Computed values

Within r2SCAN+rVV10, a neutral Mo vacancy in WMoTe4 in P-6m2 (Mo-rich) is found to have a formation energy of 3.9 eV.